Calculated properties

r²SCAN+rVV10 run on amorphous Si2N2O with 1.7 NH2, 3.4 OH and 3.4 NH per nm², reaction O-H* + Hf(NMe2)4 → O-Hf(NMe2)3* + HNMe2 (with further changes of bonds; Hf(NMe2)4 = tetrakis(dimethylamido)hafnium), 1.18 nm² cell (remark: this method missed its lab check on barriers; crowded by its periodic images; its edge-sharing tetrahedra may be unusually reactive; one patch of a glass that a learned potential made; the adsorbed molecule has a nearly broken bond; the slab has a lower form) finished: energy barrier with respect to the adsorbed state = 0.05 eV
RPBE//rev-vdW-DF2 run on CHC* decomposition to C2* + H* over Mo/N-terminated β-Mo2N(001) (remark: not checked against measurements) finished: energy of reaction with all species adsorbed separately = 0.23 eV
DFT-r2SCAN run on amorphous In-Ga-Zn-O (In:Ga:Zn = 4:2:3), Zn atom (bonded to 4 O; to 3 O without the defect; 3.88 Å from the defect) at an O vacancy holding one H (charge -1; as H on metal; the missing O was bonded to 2 In and 2 Zn; nearest metals Zn at 1.8 Å, Zn at 1.9 Å, In at 2.1 Å, In at 2.5 Å and Zn at 3.6 Å) (remark: such values missed their lab check; a learned potential made the glass; it may ionize in a larger cell; metals trap two of the electrons, and in HSE06 such forms are almost never as stable as charge +1) finished: ⁶⁷Zn NMR quadrupolar coupling parameter C_Q = 20.7 MHz, asymmetry parameter η of the electric field gradient tensor = 0.35
HSE06 on r²SCAN geometries run on a-InGaZnO4 (cooling rate 3 K/ps), O atom (bonded to 2 In and 2 Ga at 1.91 to 2.22 Å), defect-free, melt-quenched sample 3 (remark: such values missed their lab check; a learned potential made the glass; the sign means little, as η is near 1) finished: ¹⁷O NMR quadrupolar coupling parameter C_Q = -3.14 MHz
transition-state theory on optB88-vdW//r²SCAN+rVV10 run on amorphous SiO2 at 4.1 OH per nm² with surface O-MoOF3* formed via O-H* + MoOF4 → O-MoOF3* + HF, reaction MoOF3* + H2 → MoHF3(OH)*, lateral cell area 1.45 nm², under 10 Pa of gas (remark: not checked against measurements; one patch of a glass that a learned potential made; the product can fall back, so it assumes a further step that takes 1 s; the slab has a lower form; with estimated vibrations) finished: log10(r_net / s⁻¹) per site at 150 °C, competing reactions neglected = -28.2, log10(r_net / s⁻¹) per site at 250 °C, competing reactions neglected = -25.1, log10(r_net / s⁻¹) per site at 350 °C, competing reactions neglected = -22.9, log10(r_net / s⁻¹) per site at 450 °C, competing reactions neglected = -21.4
harmonic transition-state theory on rev-vdW-DF2 run on H2O(a) → OH(a) + H(a) on the Mo(110) surface with a preadsorbed fluorine density of 10.7 atoms/nm², 1.12 nm² surface supercell (remark: this method missed its lab check on clean surfaces' barriers; the layer has a lower arrangement that the search missed; the barrier may be too high, as the path starts above the reactants' lowest state; any barrier to entering the layer is left out) finished: base-10 logarithm of the reaction probability per incident gas molecule at 300 °C, if not blocked by the layer = -1.8
RPBE run on single Mo adatom on the Ru(0001) surface alloy with 25 at.% Ni in the outermost layer (remark: the same calculation in r2SCAN+rVV10 missed its lab check on metal adatoms; the added element's arrangement is assumed) finished: adatom binding energy relative to the free atom (negative = bound) = -4.817 eV
r²SCAN+rVV10 run on trisilylamine adsorbed on Si(100)-(2×1), with one OH and one H on each dimer, and every OH on the same side of the row, 0.85 intact molecules per nm² finished: q_ads (Bader, net) = 0.02 e, vacuum level shift ΔE_vac due to adsorption = 0.06 eV
RPBE//rev-vdW-DF2 run on the reaction SiF2I2* → SiFI2* + F* on Si-terminated tetragonal MoSi2(112) (remark: not checked against measurements) finished: energy of reaction with all species adsorbed separately = -1.12 eV
PBE0-D3(BJ)/SMD//B3LYP-D4 run on Si–C bond-breaking reaction of Si(OH)3-CH2CH2SiH3 (a cluster modeling SiC or SiCO) with HF2⁻ in water, adduct-free direct pathway, 1 M etchant, 3 added explicit waters (remark: this method missed its lab check) finished: free energy of activation ΔG_act (25 °C, max. rise from reactants or any prior minimum) = 162.6 kJ/mol, log10 of the pseudo-first-order Eyring rate constant per bond in s⁻¹ at 25 °C and 1 mol/L etchant = -15.7
PBE0-D3(BJ)//ωB97X-D3(BJ) run on gas-phase formation of BCl(CH3)2 and CH4 from B(CH3)3 and HCl by protonolysis (remark: the same calculation in ωB97M-V missed its lab check on activation energies) finished: singlet TS enthalpy relative to isolated reactants (T = 298 K) = 57.9 kJ/mol
ωB97X-D3(BJ) run on gaseous BH2(CF3), name: (trifluoromethyl)borane finished: B–H interatomic distance (central atom to ligand) = 1.188 angstrom, interatomic distance d(B-C) = 1.604 angstrom, C–B–H angle = 118 degrees, angle H-B-H = 123 degrees
LAK on r²SCAN geometries run on amorphous In-Ga-Zn-O (In:Ga:Zn = 2:1:2), Ga atom (bonded to 4 O; 3.80 Å from the defect) at interstitial H (charge -1; as H on metal; nearest metals Zn at 1.6 Å, Zn at 1.7 Å, Ga at 2.8 Å, Zn at 3.3 Å and Ga at 3.3 Å) (remark: such values missed their lab check; a learned potential made the glass; usually not the lowest form at this charge) finished: ⁷¹Ga quadrupolar coupling constant C_Q = -22.5 MHz
DFT-HSE06 run on defect complex of an oxygen vacancy and an added hydrogen atom near the a-Al2O3/a-In3GaZn2O8 heterointerface, distance from interface 1 into the amorphous In3GaZn2O8: 2.6 Å (remark: one site in one model; a metastable level; the glass itself may hold the carrier; the passivant doesn't stay bonded at the defect; this method missed its lab check) finished: +2/+1 trap level above the valence band edge of amorphous In3GaZn2O8 = 1.42 eV
ωB97M-V//r²SCAN+rVV10 run on hydroxylated monoclinic ZrO2(-111) with 4.5 bridging OH nm⁻², reaction C4H9O2* + H2 → C4H10O2 + H* at a full inhibitor layer of butanal (bound by butanal + H* → C4H9O*; 3.0 per nm²), 1.33 nm² surface unit cell (remark: r2SCAN+rVV10 missed its lab check on layers' densities and losses; the reference surface relaxed to a lower form) finished: energy barrier with respect to the adsorbed state = 1.43 eV, transition-state energy relative to the separated reactants = 1.29 eV, ΔE, separated reactants → adsorbed products = 1.09 eV, reaction energy from the separated reactants to the separated products = 2.67 eV, desorption energy E_des of the gas-phase product = 1.58 eV
DFT-PBEsol run on zincblende GaN with 25% B cation substitution, relaxed lattice parameters and positions (zero stress), one Ga36B12N48 SQS, no configurational averaging (remark: not checked against measurements) finished: cell parameter a = 4.281 angstrom
HSE06 on r²SCAN geometries run on amorphous In-Ga-Zn oxide (In:Ga:Zn = 3:2:1), Ga atom (bonded to 4 O at 1.81 to 1.91 Å), defect-free, quenched sample 1 (remark: such values missed their lab check; a learned potential made the glass) finished: ⁷¹Ga quadrupolar coupling constant C_Q = 18.8 MHz
PBEsol + Boltzmann transport run on Si-terminated fluorite CoSi2(111) with a flat, clean surface, cleaved so that the top layer lies 1.53 Å above the next layer, (Si), 1×1 cell (remark: the same calculation in r2SCAN missed its lab check on pure metals) finished: complement of the specularity parameter, 1 - p (0 for specular scattering) = 0.342, (ρ − ρ_bulk)·d per surface of a thick film = 6.36 μΩ cm nm, surface diffuseness 1 − p of the unrelaxed structure (0 = fully specular) = 0.335, surface-scattering contribution to the resistivity–thickness product per surface, thick-film limit, for fully diffuse scattering (p = 0) = 18.58 μΩ cm nm
r²SCAN+rVV10 run on isolated Nb atom on free-standing monolayer 1H-MoS2 containing a tilt grain boundary of misorientation angle 21.8° made of 5- and 7-membered rings with Mo-Mo homoelemental bonds, as adsorbed finished: QTAIM charge of Nb = 1.13 e, Hirshfeld-partitioned spin magnetization on Nb = 0.00 μ_B, total magnetic moment = 1 μ_B, nearest-neighbor Nb–S distance = 2.38 angstrom, nearest-neighbor Nb–Mo distance = 2.49 angstrom
DFT-HSE06 run on vacant O site in amorphous In–Ga oxide (In:Ga = 1:5), first shell of O site = 3 Ga, mean, n = 13 sites (remark: a learned potential made the glass; not checked against measurements) finished: lowest single-hop barrier, charge +2, vacancy moving = 0.73 eV
ωB97M-V/SMD//B3LYP-D4 run on the aqueous cleavage of the Si-N bond of Si(OH)2-NH in the ring Si(OH)2NH(SiH2NH)2 (a cluster model of silicon nitride) by HF2⁻, 3 further explicit waters, etchant at 1 mol/L, associative path (remark: this method missed its lab check; the change with temperature is unreliable; ωB97M-V's Si-N barriers are far below those from measured etch rates) finished: free energy of activation ΔG_act (80 °C, max. rise from reactants or any prior minimum) = 68.9 kJ/mol, log10 of the pseudo-first-order Eyring rate constant per bond in s⁻¹ at 80 °C and 1 mol/L etchant = 2.7
r²SCAN+rVV10 run on antiparallel bilayer of PtS2 on GaS midway between AbbA BaC and AbbA CbA stacking, stacking notation starts at the bottom, capitals mark anions, common in-plane lattice imposed on the layers (remark: not checked against measurements) finished: E − E(AbbA BaC) = 14.97 meV per unit cell, d_int (distance between the layers' facing atomic planes) = 3.212 angstrom, potential step (top vacuum minus bottom vacuum) = -119.2 mV
DFT-r2SCAN run on S_Ru at the RuAl(110)//Ti(0001) CSL interface, interfacial solute density of one atom per 1.26 nm², 10:18 surface cells in coincidence at 5.3°, titanium layer strained by -2.2% and -4.2% (remark: this method missed its lab check; an idealized interface, with no sites tried inside the Ti; the conductor would break within itself first) finished: Rice-Wang ΔW_sep per solute, solute retained on the cleaved Ti surface (< 0 embrittling) = -3.39 eV, W_sep(segregated) − W_sep(clean), solute on the Ti free surface = -0.43 J m-2
DFT-HSE06 run on tetragonal tungsten disilicide (remark: not checked against measurements) finished: AFS (sum of spin-up and spin-down) = 5.43 Å⁻², ⟨vF⟩ = 8.70 ×10⁵ m/s, density of states at the Fermi level = 0.0524 states/(eV atom)
rev-vdW-DF2 run on SiSiSi adsorbed on the Ir(211) surface (remark: this method missed its lab check; an adsorbate's atoms are at most weakly bonded to each other) finished: formation energy with SiH4(g) and H2(g) as reference states = -6.51 eV
rev-vdW-DF2 run on substitutional Ga at the Ta site 4.0 Å below the Al-terminated Al3Ta(110) surface, Ga moves off-site on relaxation (remark: this method missed its lab check on pure metals) finished: substitutional incorporation energy (Ga source: gaseous GaH3 minus 3/2 H2, Ta sink: crystalline Ta) = 0.43 eV
scalar-relativistic CCSD(T) run on an isolated pair of neutral N and Mn atoms, lowest electronic state found, head-on collision, by centre-of-mass energy (remark: not checked against measurements) finished: r_min at 1000 eV = 0.353 angstrom, r_min at 3000 eV = 0.2189 angstrom
LC-ωPBE-D3(BJ)/SMD//B3LYP-D4 run on Si–O bond cleavage in Si(OH)2F-OSiH3 (SiO2 cluster model) by HF with acetic acid in aqueous solution, microsolvated by 3 additional H2O, c(preassociated etchant) = 1 mol/L, associative path (remark: this method missed its lab check) finished: Gibbs energy ΔG of the post-reactive complex relative to the reactants at infinite separation (25 °C) = 20.9 kJ/mol
PBE0-D3(BJ) on r²SCAN+rVV10 geometries run on organosilicate glass (SiCOH) with two methyl groups to three Si (modelled as Si27C18O45H54), reaction Si-CH3 + HBr → Si-Br + CH4 of one molecule with one Si-CH3 bond, at one 1.83 Å bond picked for a low transition state, with the attacked Si bonded to 3 O and 1 C, and the leaving C to 3 H and 1 Si at angles of 110°, 110° and 113° to the bond (remark: barely checked against measurements; the glass is a bond-switching model; probably about 0.2 eV too low, to judge by coupled cluster on molecules) finished: ΔE‡ (relative to the separated gas molecule and glass) = 1.23 eV, reaction barrier measured from the molecule's most stable state beside the bond = 1.59 eV
ωB97M-V/C-PCM//B3LYP-D4 run on aqueous reaction Si(OH)(CH3)2(OSi(OH)3) + H3PO4 → Si(OH)(CH3)2(OP(O)(OH)2) + Si(OH)4, 1 M in pure H2O, no dissociation, no explicit solvent waters (remark: checked against only a few measurements) finished: ΔG of reaction (25 °C) = 0.8 kJ/mol
harmonic transition-state theory on RPBE//rev-vdW-DF2 run on surface reaction RhF2(ads) + H(ads) → RhF(ads) + HF(ads) on the Si-terminated (011) surface of MnP-type RhSi (lattice parameters b < a < c) (remark: a bond is so stretched that an adsorbate may be little more than its pieces; the saddle is only one stage's, and another may be higher; DFT didn't follow the whole path; a reactant or product has no intact minimum) finished: base-10 logarithm of the per-site reverse rate constant in s⁻¹ at 300 °C and unit coverages = 7.1
DFT-HSE06 run on W_Ga near the a-Al2O3/a-InGa3Zn2O8 interface, distance from interface 1 into the amorphous InGa3Zn2O8: 6.3 Å (remark: one site in one model; the glass itself may hold the carrier; includes a wider rearrangement of the stack; this method missed its lab check) finished: +3/+2 trap level above the valence band edge of amorphous InGa3Zn2O8 = 2.22 eV